[PET-OMat-S (machine-learned potential)] orthorhombic VMoTiN3 (Imm2) (remark: without LO-TO splitting): maximum zone-center phonon frequency (no LO-TO splitting) = 603 cm-1
[GGA-PBE] orthorhombic ZnCdSiO4 (Pmc2_1), at 4 GPa: average volume per atom = 10.1 A^3/atom